According to r2SCAN meta-GGA, LaGaSe2 in Pmn2_1 has a V/N of 25.1 Å^3/atom.
According to DD-RSH-CAM, AlSH in P1 has a calculated electronic band gap of 3.58 eV.
As measured, Si (Fd-3m) has a shear modulus of 66.6 GPa (isotropic aggregate from single-crystal elastic constants). As measured, Si (phase not stated) has a Young's modulus of 164 GPa (polycrystal, indentation modulus, as-grown fluidized-bed granules, nanoindentation). As measured, Si (phase not stated) at ambient pressure has a Poisson's ratio of 0.22 (single crystal, listed for {111} silicon). According to DFT (PBEsol), silicon-III (at 2 GPa) has a GH of 62.54 GPa, an E_Hill of 155.2 GPa, a C11 of 186.7 GPa, a C12 of 56.56 GPa, a C44 of 60.91 GPa and a νH of 0.241.
At the DFT (PBEsol) level, Ta4Ru3Al in P4/mmm shows a softest optical mode frequency at q = 0 (negative if unstable) of 51.16 1/cm.
At the DFT (PBEsol) level, Mo2IrCuAl2 in F222 (remark: without LO-TO splitting) shows a highest-frequency Γ mode without LO–TO splitting of 377 1/cm.
According to DFT (PBEsol), Cu4In3GaO8 in P-3m1 (remark: without LO-TO splitting) has a highest-frequency Γ mode without LO–TO splitting of 714 1/cm.
According to HSE06 hybrid DFT, V3Ru2Ir in C2/m (on the lattice of V3Co2Ir) has a density of states N(E) averaged over approximately EF ± 0.2 eV of 0.821 states/eV per atom.
According to DFT (PBEsol), SnSiC in Imm2 has a V/N of 16.9 Å^3/atom.